Calculated properties

When MgCo$_2$AsP [Fmm2, No. 42] is calculated with r²SCAN, the transverse acoustic velocity v$_T$ in polycrystalline form is 2.951 km s⁻¹ and the Debye temperature Θ$_D$ from the average sound velocity is 413.0 K. When Te substituting for Ta (site 1 of 2) in 4Hb-TaS2 [P63/mmc] (25% Te) is calculated with HSE06+D3(BJ), the D(E) averaged from about 0.4 eV below to about 0.4 eV above E$_F$ is 0.376 states/eV per atom. We ran GGA-PBEsol on a Ta-on-Sc substitution in Sc$_2$RhGa$_8$ [Cmmm, No. 65] (1 of 6 replaced) and found that its substitution energy is 1.92 eV. We ran HSE on a neutral Ni self-interstitial in RuNiAl$_{12}$ [Amm2, No. 38] (28-site supercell) and found that its D(E) averaged from about 0.4 eV below to about 0.4 eV above E$_F$ is 0.329 states/eV per atom. When the (110) facet of La$_8$Ag$_2$Al [C2/m, No. 12] (film thickness 9.8 Å) is calculated with HSE, the work function φ is 2.69 eV. We ran r²SCAN on the (100) facet of YHfNi [P4/nmm, No. 129] (film thickness 13.3 Å) and found that its surface energy σ is 1.66 J/m^2. We ran SOGGA on ordered Zr$_{0.25}$Ti$_{1.75}$C [Pm, No. 6] and found that its D(E) averaged from about 0.4 eV below to about 0.4 eV above E$_F$ is 0.641 states/eV per atom. We ran r²SCAN on a Sb-on-Te substitution (next to 2 Nb and 1 V) in a sheet of Nb$_3$VTe$_8$ (Sb doping level: 4.17%) (remark: not the ground state; doubtful: the cells may differ in a second way, such as a distortion that only some of them made, so their differences needn't come from the stated change) and found that its thickness d from the bottommost to the topmost atom is 3.716 Å, its average of the 3 shortest interatomic distances from the doping site is 2.831 Å and its areal strain based on area per atom is -0.706 %. When the (110) facet of half-Heusler LuPtSb (film thickness 6.8 Å) is calculated with GGA-PBEsol, the work function φ is 4.02 eV. When a Pd-on-Si substitution in trinickel silicide [Pm$\bar{3}$m, No. 221] (1 of 8 replaced) is calculated with GGA-PBEsol, the D(E) averaged from about 0.4 eV below to about 0.4 eV above E$_F$ is 0.951 states/eV per atom, the spin polarization ratio near the Fermi energy is -2.05 % and the largest single-site spin moment (m$_{max}$) is 0.021 Bohr magnetons. We ran r²SCAN on a neutral vacancy on the Rb sublattice in RbKMnF$_6$ [F$\bar{4}$3m, No. 216] (36-atom supercell, referenced to the pure elements) and found that its defect formation enthalpy ΔH$_f$ is 7.28 eV. When Hf$_4$NbW$_3$C$_6$ [P1, No. 1] is calculated with r²SCAN, the crystal density is 13.26 g/cm³, the average distance from each atom to its closest neighbor is 2.149 Å, the length of lattice vector a is 5.586 Å, the cell parameter along the b axis is 6.294 Å, the lattice constant c is 6.294 Å and the mean W–neighbor distance (4 nearest neighbors) is 2.134 Å. We ran r²SCAN on the (100) surface of BaBF5 [Pmn21] (12.4 Å film) and found that its surface energy σ is 0.42 J/m^2. When the (100) facet of ordered In$_{0.8}$Al$_{0.2}$As [I$\bar{4}$, No. 82] (film thickness 4.7 Å) is calculated with r²SCAN+rVV10 (remark: doubtful), the work function φ is 4.40 eV. We ran WC on the (001) surface of Ba2NiO4 [I4/mmm] (12.9 Å film) and found that its D(E) averaged from about 0.2 eV below to about 0.2 eV above E$_F$ is 1.072 states/eV per atom. When Te substituting for As (next to 2 Hf, 4 Pd and 1 Ti) in Hf2TiPd4As4 [Pm] (1 in 16) is calculated with optB86b-vdW, the theoretical occupied-unoccupied gap is 0.000 eV.